Calculated properties

With r2SCAN, we obtain for MgMnSn [P4/nmm, tetragonal] (ferromagnetic (110) planes stacked antiferromagnetically) a total magnetic moment per atom of 0.0 μ_B/atom. Calculations on Mn$_2$MoN [R3m, rhombohedral] ((11$\bar{2}$0) in-plane biaxial strain of -1%) with PBEsol yield a total magnetic moment per atom of 0.3 μ_B/atom.